Computed values

[rev-vdW-DF2] reaction Hf(N(CH3)2)(NH3)(Cp)* → Hf(NH3)(Cp)* + N(CH3)2* on Hf/N-terminated HfN(100) (remark: this method puts whole depositions too far uphill): reaction energy with each species adsorbed separately = 0.52 eV
[optB88-vdW//rev-vdW-DF2] reaction Ni(EtCp)* → Ni* + (EtCp)* on Ni/Si-terminated NiSi(010) (axes b < a < c) (remark: the same calculation in rev-vdW-DF2 missed its lab check): activation energy from the adsorbed reactant = 0.72 eV
[r2SCAN+rVV10] Mn_4 supported on non-terminated Si(100) with a p(2×2) buckled-dimer structure, lowest-energy structure found, unreacted with the surface (remark: this method missed its lab check; includes a change of depth between the clusters; its magnetic state differs between methods; the flat form isn't level): ΔE of fission into supported clusters of size 2 and 2 = 0.23 eV
[DD-r2SCAN] zinc monoxide, substitutional Cu on the Zn site adjacent to a vacant O site, net magnetization 1 μB (q = +2), 0 μB (q = +1) (remark: such values missed their lab check): reorganization energy in charge state +2, from the optimized geometry of charge state +1 = 0.91 eV, S (q = +2, from the q = +1 geometry) = 25, effective phonon energy ħΩ in charge state +2, along the +2/+1 configuration coordinate = 32 meV, reorganization energy in charge state +1, from the optimized geometry of charge state +2 = 0.84 eV, S (q = +1, from the q = +2 geometry) = 24, effective phonon energy ħΩ in charge state +1, along the +2/+1 configuration coordinate = 30 meV
[r2SCAN+rVV10] bare (110) face of In0.5Ga0.5As, Cl atom (in Cl3Si; bonded to Si; one of 3 alike) of reacted SiCl4 (split into Cl3Si (on As) and Cl (on Ga)), surface concentration Γ = 0.69 nm⁻² (remark: the alloy is an ordered stand-in; other products may be lower): Cl-Si bond distance = 2.06 Å, height along the surface normal, measured from the adsorbate-free slab's topmost heavy atom = 1.5 Å
[PBEsol on HSE06 geometries] corundum (aluminum(III) oxide), substitutional C on the O site adjacent to substitutional Si on the Al site, charge 0, spin 1/2, about C1 symmetry, nucleus: O with 4 Al at 1.85 to 1.97 Å, 2.74 Å from the atom with the most spin: ¹⁷O isotropic hyperfine coupling constant = -22.3 MHz, anisotropic ¹⁷O hyperfine coupling constant b (A∥ = a + 2b) = -5.75 MHz, ¹⁷O CQ = 2.16 MHz, net unpaired spin inside the atomic Voronoi polyhedron = 0.040 electrons
[binary-encounter-Bethe (BEB) theory on G0W0 levels//ωB97X-D3(BJ)] gaseous InCl2(NH2), name: amidodichloroindium (remark: this method missed its lab check): peak electron-impact TICS = 13.5 Å²
[PBEsol on HSE06 geometries] 4H-carborundum, substitutional B on the C site adjacent to substitutional Cl on the C site, 4H polytype, charge +1, spin 1/2, on the hexagonal site of C and the quasi-cubic site of C, about Cs symmetry, nucleus: Si with 4 C at 1.88 to 1.91 Å and 1 Si at 2.62 Å, 2.62 Å from the atom with the most spin, mean of 2 alike: net unpaired spin inside the atomic Voronoi polyhedron = 0.049 electrons